Relaxed structures from a DFT study of C on As's site at the Al core of the 30° Shockley partial in AlAs (F-43m)

They can include metastable forms and reference structures, such as a clean host or a free molecule. Learned potentials proposed many of the starting structures, and made any amorphous part.

The defect in the perfect supercell (Al288As287C, charge +1), relaxed in r2SCAN:
576
Lattice="20.8685 -19.675 0 20.8685 19.675 0 0 0 16.0646" pbc="T T T"
Al 23.181 -16.399 -0.002
As 16.233 -13.945 -0.001
As 23.187 -13.939 0
Al 18.55 -13.122 0
Al 25.506 -13.116 -0.001
As 11.596 -10.662 0.001
As 18.553 -10.66 0.001
As 25.512 -10.657 0
Al 13.915 -9.841 0.001
Al 20.872 -9.839 0.001
As 13.915 -7.379 0.001
As 20.874 -7.378 0.002
As 27.838 -7.375 -0.001
Al 9.273 -6.562 0
Al 16.235 -6.558 0.002
Al 23.195 -6.559 0.002
As 9.272 -4.1 0
As 16.235 -4.096 0.001
As 23.201 -4.099 0.003
Al 4.625 -3.282 -0.001
Al 11.592 -3.28 0.001
Al 18.556 -3.277 0.002
Al 25.526 -3.285 0.002
As 4.631 -0.822 -0.002
As 11.592 -0.818 0
As 18.552 -0.815 0.002
As 25.518 -0.824 0.002
Al 6.95 0 -0.001
Al 13.911 0.004 0.001
Al 20.874 0 0.003
As 27.833 2.449 0.001
As 6.954 2.461 -0.001
As 13.91 2.466 0
As 20.87 2.461 0.001
Al 9.272 3.286 -0.001
Al 16.228 3.291 0.001
Al 23.192 3.277 0.002
Al 30.155 3.259 0
As 9.275 5.748 -0.001
As 23.188 5.737 0.001
As 30.15 5.724 0.001
As 16.225 5.753 -0.002
Al 32.466 6.55 0.001
Al 18.546 6.567 -0.001
Al 25.509 6.553 0.001
As 25.506 9.014 0
Al 20.862 9.841 -0.001
Al 27.826 9.83 0.001
As 27.823 12.292 -0.001
Al 16.197 13.14 0.002
As 33.605 -4.087 1.906
Al 19.707 -16.399 2.007
As 19.711 -13.938 2.008
As 26.664 -13.937 2.008
Al 15.075 -13.124 2.007
Al 22.03 -13.117 2.008
As 15.075 -10.661 2.008
As 22.033 -10.657 2.009
As 28.985 -10.655 2.008
Al 17.394 -9.839 2.009
Al 24.353 -9.836 2.008
Al 31.301 -9.823 2.006
As 10.435 -7.381 2.009
As 17.395 -7.377 2.009
As 24.358 -7.377 2.009
As 31.309 -7.368 1.999
Al 12.754 -6.56 2.009
Al 19.715 -6.557 2.01
Al 26.68 -6.558 2.005
Al 33.634 -6.538 1.987
As 5.789 -4.102 2.006
As 12.754 -4.098 2.009
As 19.718 -4.096 2.011
As 26.715 -4.099 1.996
Al 8.109 -3.282 2.008
Al 15.074 -3.277 2.01
Al 22.041 -3.28 2.011
Al 29.057 -3.294 1.966
Al 35.925 -3.302 1.986
As 1.147 -0.823 2.003
As 8.111 -0.82 2.007
As 15.072 -0.815 2.009
As 22.036 -0.82 2.011
As 29.004 -0.834 2.001
As 35.934 -0.831 1.997
Al 31.339 -0.066 1.965
Al 3.467 -0.004 2.006
Al 10.43 0.002 2.008
Al 17.392 0.005 2.01
Al 24.358 -0.005 2.01
Al 38.245 -0.007 2.004
As 31.32 2.412 1.994
As 3.473 2.456 2.006
As 10.431 2.464 2.007
As 17.389 2.468 2.009
As 24.352 2.456 2.01
As 38.258 2.455 2.007
Al 5.792 3.278 2.007
Al 12.749 3.289 2.007
Al 19.71 3.282 2.01
Al 26.674 3.269 2.009
Al 33.626 3.262 2.003
As 19.706 5.743 2.008
As 26.669 5.731 2.009
As 33.626 5.727 2.007
As 12.748 5.751 2.005
Al 28.99 6.545 2.01
Al 8.113 6.562 2.008
Al 15.061 6.59 1.998
Al 22.027 6.558 2.009
As 22.024 9.018 2.007
As 28.987 9.008 2.009
As 15.051 9.057 1.984
Al 24.344 9.835 2.008
Al 31.304 9.831 2.009
Al 17.378 9.85 2.003
As 17.376 12.307 2
As 24.341 12.295 2.006
Al 19.692 13.123 2.002
Al 26.661 13.112 2.008
As 19.666 15.581 1.982
Al 21.994 16.393 1.997
As 20.867 -17.217 4.015
Al 23.185 -16.397 4.016
As 16.235 -13.938 4.016
As 23.187 -13.938 4.016
Al 18.553 -13.117 4.016
Al 25.505 -13.118 4.016
As 11.597 -10.665 4.016
As 18.555 -10.656 4.017
As 25.508 -10.658 4.017
Al 13.916 -9.842 4.017
Al 20.874 -9.836 4.017
Al 27.826 -9.838 4.017
As 13.915 -7.379 4.017
As 20.877 -7.376 4.018
As 27.832 -7.38 4.017
Al 9.272 -6.563 4.017
Al 16.235 -6.558 4.018
Al 23.199 -6.558 4.017
Al 30.154 -6.563 4.009
As 9.27 -4.101 4.016
As 16.237 -4.096 4.018
As 23.213 -4.098 4.014
As 30.161 -4.105 4.01
As 37.087 -4.096 4.01
Al 4.621 -3.283 4.012
Al 11.59 -3.28 4.017
Al 18.558 -3.276 4.02
Al 25.542 -3.286 4.007
Al 32.482 -3.295 3.964
As 4.629 -0.823 4.014
As 11.591 -0.818 4.016
As 18.553 -0.814 4.019
As 25.523 -0.826 4.016
As 32.474 -0.835 4.009
As 39.412 -0.82 4.013
Al 6.948 -0.003 4.015
Al 13.91 0.005 4.017
Al 20.876 0 4.019
Al 27.846 -0.016 4.011
Al 34.789 -0.012 4.007
Al 41.73 -0.002 4.014
As 27.837 2.446 4.015
As 6.952 2.458 4.015
As 13.909 2.467 4.015
As 20.871 2.461 4.018
As 34.786 2.452 4.015
Al 30.162 3.246 4.005
Al 9.27 3.28 4.016
Al 16.226 3.294 4.014
Al 23.193 3.276 4.019
Al 37.102 3.275 4.015
As 9.271 5.74 4.016
As 23.188 5.737 4.018
As 30.153 5.714 4.013
As 16.221 5.757 4.009
Al 32.467 6.547 4.016
Al 11.588 6.565 4.015
Al 18.544 6.566 4.015
Al 25.509 6.552 4.018
As 11.589 9.024 4.015
As 18.54 9.025 4.012
As 25.505 9.013 4.017
Al 20.86 9.842 4.013
Al 27.826 9.828 4.018
Al 13.905 9.851 4.011
As 13.904 12.309 4.01
As 20.858 12.301 4.011
As 27.822 12.29 4.016
Al 16.223 13.121 4.013
Al 23.177 13.117 4.013
As 23.166 15.576 4.007
Al 18.535 16.395 4.01
Al 19.709 -16.397 6.024
As 19.711 -13.936 6.025
As 26.663 -13.938 6.025
Al 15.076 -13.12 6.025
Al 22.03 -13.117 6.025
As 15.076 -10.658 6.025
As 22.031 -10.657 6.026
As 28.983 -10.658 6.026
Al 17.396 -9.837 6.025
Al 24.351 -9.838 6.026
As 10.435 -7.383 6.024
As 17.397 -7.376 6.025
As 24.355 -7.378 6.027
As 31.304 -7.377 6.026
Al 12.754 -6.561 6.025
Al 19.718 -6.556 6.026
Al 26.677 -6.562 6.027
Al 33.621 -6.552 6.024
As 5.783 -4.101 6.023
As 12.753 -4.098 6.025
As 19.726 -4.095 6.026
As 26.687 -4.103 6.027
As 33.614 -4.093 6.026
Al 8.104 -3.282 6.024
Al 15.074 -3.277 6.026
Al 22.053 -3.281 6.027
Al 29.01 -3.289 6.027
Al 35.934 -3.283 6.024
As 1.152 -0.821 6.023
As 8.109 -0.822 6.024
As 15.071 -0.814 6.025
As 22.04 -0.82 6.026
As 28.998 -0.83 6.027
As 35.941 -0.822 6.025
Al 3.471 -0.002 6.024
Al 10.428 0 6.025
Al 17.391 0.009 6.026
Al 24.363 -0.008 6.027
Al 31.32 -0.023 6.026
Al 38.257 -0.003 6.023
As 31.315 2.441 6.026
As 3.475 2.457 6.024
As 10.43 2.461 6.024
As 17.385 2.473 6.025
As 24.356 2.453 6.026
As 38.26 2.458 6.024
Al 5.793 3.278 6.024
Al 12.748 3.284 6.025
Al 19.708 3.284 6.026
Al 26.679 3.266 6.026
Al 33.63 3.267 6.025
As 12.748 5.745 6.025
As 19.704 5.744 6.024
As 26.672 5.728 6.025
As 33.627 5.731 6.025
Al 28.995 6.536 6.025
Al 8.113 6.559 6.025
Al 15.065 6.57 6.024
Al 22.025 6.56 6.025
As 15.062 9.03 6.024
As 22.021 9.021 6.024
As 28.989 9.001 6.024
Al 10.433 9.84 6.025
Al 17.383 9.843 6.023
Al 24.342 9.836 6.024
Al 31.305 9.829 6.025
As 17.383 12.302 6.023
As 24.339 12.297 6.023
Al 19.7 13.12 6.022
Al 26.659 13.113 6.024
As 19.696 15.579 6.023
Al 22.015 16.394 6.023
As 20.867 -17.216 8.032
Al 23.185 -16.397 8.033
As 16.235 -13.938 8.033
As 23.187 -13.938 8.033
Al 18.553 -13.117 8.034
Al 25.505 -13.117 8.034
As 11.597 -10.664 8.033
As 18.555 -10.656 8.034
As 25.508 -10.658 8.034
Al 13.916 -9.842 8.034
Al 20.875 -9.836 8.035
Al 27.827 -9.838 8.036
As 13.915 -7.379 8.033
As 20.877 -7.376 8.035
As 27.832 -7.38 8.037
Al 9.272 -6.563 8.032
Al 16.235 -6.558 8.033
Al 23.199 -6.558 8.037
Al 30.154 -6.563 8.043
As 9.27 -4.101 8.031
As 16.237 -4.096 8.032
As 23.213 -4.098 8.039
As 30.161 -4.104 8.044
As 37.087 -4.096 8.038
Al 4.621 -3.283 8.035
Al 11.59 -3.28 8.033
Al 18.559 -3.276 8.032
Al 25.542 -3.286 8.048
As 4.629 -0.823 8.033
As 11.591 -0.818 8.033
As 18.553 -0.814 8.032
As 25.523 -0.826 8.038
As 32.474 -0.834 8.043
As 39.413 -0.82 8.034
Al 6.948 -0.003 8.033
Al 13.91 0.005 8.034
Al 20.876 0.001 8.034
Al 27.846 -0.016 8.042
Al 34.789 -0.012 8.042
Al 41.73 -0.001 8.033
As 27.837 2.446 8.037
As 6.952 2.458 8.033
As 13.909 2.467 8.034
As 20.871 2.461 8.032
As 34.786 2.452 8.035
Al 30.162 3.247 8.046
Al 9.27 3.28 8.033
Al 16.226 3.294 8.036
Al 23.193 3.276 8.033
Al 37.102 3.275 8.034
As 9.272 5.74 8.034
As 23.188 5.737 8.031
As 30.153 5.714 8.037
As 16.221 5.758 8.04
Al 32.467 6.547 8.034
Al 11.588 6.565 8.034
Al 18.544 6.566 8.034
Al 25.509 6.552 8.032
As 11.589 9.024 8.036
As 18.54 9.025 8.035
As 25.505 9.013 8.031
Al 20.86 9.842 8.034
Al 27.826 9.828 8.03
Al 13.905 9.851 8.037
As 13.904 12.309 8.038
As 20.858 12.302 8.034
As 27.823 12.291 8.03
Al 16.223 13.121 8.033
Al 23.177 13.117 8.033
As 23.166 15.576 8.038
Al 18.535 16.395 8.036
Al 32.482 -3.295 8.087
Al 19.707 -16.399 10.041
As 19.711 -13.938 10.041
As 26.664 -13.937 10.042
Al 15.075 -13.124 10.043
Al 22.03 -13.117 10.042
As 15.075 -10.661 10.042
As 22.033 -10.657 10.043
As 28.985 -10.655 10.043
Al 17.394 -9.839 10.042
Al 24.353 -9.836 10.044
Al 31.301 -9.822 10.045
As 10.435 -7.381 10.04
As 17.395 -7.377 10.041
As 24.358 -7.376 10.044
Al 12.754 -6.56 10.041
Al 19.715 -6.557 10.042
Al 26.681 -6.557 10.049
As 5.789 -4.102 10.04
As 12.754 -4.098 10.04
As 19.718 -4.096 10.041
Al 8.109 -3.281 10.04
Al 15.074 -3.277 10.041
Al 22.041 -3.28 10.043
As 1.147 -0.823 10.043
As 8.111 -0.82 10.04
As 15.072 -0.815 10.041
As 22.036 -0.82 10.042
Al 3.467 -0.004 10.041
Al 10.43 0.002 10.041
Al 17.392 0.006 10.041
Al 24.358 -0.005 10.044
Al 38.246 -0.007 10.043
As 3.473 2.456 10.042
As 10.431 2.464 10.042
As 17.389 2.468 10.041
As 24.352 2.456 10.042
As 38.259 2.455 10.042
Al 5.792 3.278 10.041
Al 12.749 3.289 10.043
Al 19.71 3.283 10.041
Al 26.674 3.269 10.043
Al 33.626 3.262 10.046
As 19.706 5.743 10.041
As 26.669 5.731 10.041
As 33.626 5.727 10.043
As 12.748 5.751 10.045
Al 28.99 6.546 10.041
Al 8.113 6.562 10.042
Al 22.027 6.559 10.04
As 22.024 9.019 10.039
As 28.987 9.009 10.039
Al 24.344 9.835 10.039
Al 31.304 9.832 10.04
Al 17.378 9.85 10.044
As 17.377 12.307 10.046
As 24.341 12.295 10.039
Al 19.693 13.123 10.043
Al 26.661 13.112 10.039
Al 21.994 16.393 10.049
As 31.31 -7.367 10.054
Al 33.635 -6.538 10.062
As 26.716 -4.099 10.059
As 33.606 -4.086 10.146
Al 29.057 -3.293 10.088
Al 35.925 -3.301 10.061
As 29.005 -0.834 10.053
As 35.935 -0.83 10.052
Al 31.34 -0.066 10.086
As 31.32 2.412 10.057
Al 15.061 6.59 10.05
As 15.051 9.057 10.065
As 19.666 15.581 10.063
As 20.862 -17.222 12.049
Al 23.181 -16.399 12.05
As 11.597 -10.662 12.049
As 18.553 -10.66 12.05
Al 13.915 -9.841 12.049
As 13.915 -7.379 12.049
Al 9.273 -6.562 12.048
Al 16.235 -6.558 12.05
As 9.272 -4.1 12.048
As 16.235 -4.096 12.049
Al 4.625 -3.282 12.048
Al 11.592 -3.279 12.049
Al 18.556 -3.277 12.05
As 4.631 -0.822 12.048
As 11.592 -0.817 12.049
As 18.552 -0.815 12.049
Al 6.95 0 12.049
Al 13.911 0.004 12.049
As 6.954 2.461 12.049
As 13.91 2.466 12.049
As 20.87 2.461 12.049
Al 16.228 3.291 12.049
Al 23.192 3.277 12.05
As 23.188 5.737 12.049
As 30.15 5.725 12.049
Al 32.466 6.55 12.049
Al 18.546 6.567 12.049
Al 25.509 6.553 12.049
As 18.543 9.026 12.049
As 25.506 9.014 12.048
Al 20.862 9.841 12.048
Al 27.826 9.83 12.048
As 20.859 12.299 12.048
As 27.823 12.292 12.047
Al 16.197 13.14 12.044
Al 23.178 13.115 12.048
As 23.173 15.575 12.049
As 16.233 -13.945 12.05
As 23.187 -13.939 12.05
Al 18.55 -13.122 12.05
Al 25.506 -13.116 12.051
As 25.512 -10.657 12.052
Al 20.872 -9.839 12.051
Al 27.832 -9.831 12.054
As 20.874 -7.378 12.05
As 27.838 -7.375 12.055
Al 23.195 -6.559 12.051
Al 30.157 -6.541 12.075
As 23.202 -4.099 12.051
As 30.255 -4.091 12.093
As 37.005 -4.085 12.118
Al 25.527 -3.285 12.053
As 32.493 -0.928 12.091
As 25.518 -0.825 12.052
As 39.4 -0.828 12.052
Al 20.874 0.001 12.05
Al 27.843 -0.014 12.059
Al 34.77 -0.023 12.073
Al 41.719 -0.008 12.051
As 27.833 2.449 12.051
As 34.783 2.444 12.052
Al 9.272 3.286 12.05
Al 30.155 3.26 12.051
Al 37.097 3.266 12.052
As 9.275 5.748 12.051
As 16.225 5.753 12.05
Al 11.591 6.579 12.053
As 11.593 9.04 12.054
Al 13.89 9.915 12.077
As 13.868 12.383 12.118
Al 18.471 16.389 12.076
Al 32.673 -3.431 12.409
Al 19.689 -16.418 14.056
As 19.703 -13.952 14.057
As 26.674 -13.926 14.057
Al 15.075 -13.122 14.057
Al 22.023 -13.125 14.057
As 15.075 -10.659 14.057
As 22.028 -10.663 14.058
As 29.013 -10.625 14.058
Al 17.394 -9.839 14.058
Al 24.348 -9.841 14.058
Al 31.334 -9.763 14.058
As 10.435 -7.381 14.056
As 17.395 -7.377 14.058
As 24.351 -7.381 14.059
As 31.384 -7.295 14.059
Al 12.754 -6.56 14.057
Al 19.715 -6.557 14.059
Al 26.673 -6.561 14.059
Al 33.619 -6.116 14.057
As 5.79 -4.102 14.055
As 12.754 -4.098 14.057
As 19.717 -4.096 14.058
As 26.684 -4.103 14.06
C 33.622 -4.099 14.058
Al 35.522 -3.427 14.056
Al 8.109 -3.281 14.056
Al 15.074 -3.277 14.058
Al 22.04 -3.28 14.059
Al 29.018 -3.308 14.059
As 35.891 -0.925 14.057
As 1.151 -0.821 14.055
As 8.112 -0.82 14.056
As 15.072 -0.815 14.057
As 22.034 -0.82 14.059
As 29.006 -0.836 14.059
Al 38.201 -0.058 14.056
Al 3.47 0 14.056
Al 10.431 0.002 14.057
Al 17.392 0.006 14.058
Al 24.356 -0.005 14.059
Al 31.339 -0.027 14.058
As 31.312 2.441 14.058
As 38.239 2.419 14.056
As 3.478 2.461 14.056
As 10.432 2.464 14.057
As 17.389 2.468 14.057
As 24.352 2.456 14.058
Al 5.797 3.286 14.057
Al 12.75 3.288 14.057
Al 19.71 3.282 14.058
Al 26.673 3.271 14.058
Al 33.626 3.269 14.057
As 12.75 5.75 14.057
As 19.707 5.743 14.056
As 26.669 5.732 14.057
As 33.626 5.733 14.057
Al 28.99 6.546 14.057
Al 8.125 6.584 14.057
Al 15.064 6.581 14.057
Al 22.028 6.559 14.057
As 15.062 9.043 14.057
As 22.025 9.019 14.056
As 28.987 9.009 14.056
Al 24.344 9.835 14.056
Al 31.304 9.832 14.057
Al 17.381 9.857 14.056
As 17.37 12.312 14.055
As 24.342 12.295 14.055
Al 19.688 13.118 14.055
Al 26.661 13.112 14.056
As 19.685 15.576 14.055
Al 22.005 16.394 14.055
Al 32.672 -3.431 15.707
Al 30.157 -6.541 16.042
As 30.255 -4.091 16.026
As 37.005 -4.085 15.994
As 32.492 -0.928 16.026
Al 34.769 -0.023 16.04
Al 13.89 9.915 16.036
As 13.868 12.383 15.996
Al 18.47 16.388 16.035
As 20.862 -17.222 16.063
Al 27.832 -9.831 16.063
As 39.4 -0.828 16.06
Al 27.842 -0.015 16.059
Al 41.719 -0.008 16.06
As 34.783 2.444 16.062
Al 37.097 3.266 16.061
Al 11.591 6.578 16.062
As 11.593 9.04 16.061
As 18.543 9.026 16.062
As 20.859 12.299 16.061
Al 23.178 13.115 16.062
As 23.173 15.575 16.061
